{"formula": "low-density a-InGaZnO4 model with ρ = 4.75 g·cm⁻³", "case": "Zn atom (neighbours O at 1.91, 1.91 and 2.08 Å; H at 1.68 Å; nearest metal Ga at 3.12 Å; 1.68 Å from the defect) at interstitial H (charge -1; as H on metal; nearest metals Zn at 1.7 Å, In at 1.9 Å, In at 3.4 Å, Zn at 3.5 Å and Ga at 3.5 Å)", "xc": "HSE06 on r²SCAN geometries", "remark": "such values missed their lab check; a learned potential made the glass; usually not the lowest form at this charge; includes a lasting rearrangement of the glass", "⁶⁷Zn quadrupole coupling constant (C_Q) [MHz]": -21.6, "quadrupolar asymmetry parameter ηQ": 0.71}